{"formula": "SnS", "sg": "Cmc21", "case": "-1.5% biaxial strain in the (001) plane", "xc": "MS0", "computed minimum direct energy gap [eV]": 1.333, "experimental value": "unstrained SnS (orthorhombic, Pnma): smallest direct gap = 1.3 eV"}
{"formula": "InGa3BAs5", "sg": "Cm", "xc": "r2SCAN+D3(BJ)-ATM", "computed energy band gap [eV]": 0.6}
{"formula": "AlB4As5", "sg": "R3m", "xc": "DFT (PBEsol)", "DOS within ~0.2 eV of EF [states/eV per atom]": 0.102, "Hill-averaged shear modulus GH [GPa]": 73.53, "VRH Young's modulus [GPa]": 181.6, "stiffness matrix element C11 [GPa]": 220.6, "stiffness matrix element C12 [GPa]": 40.40, "stiffness matrix element C13 [GPa]": 58.72}
{"formula": "Na3TaS2Se2", "sg": "Fmm2", "xc": "r2SCAN+D3(BJ)", "hole effective mass mh* harmonically averaged over directions [m_e]": 0.763}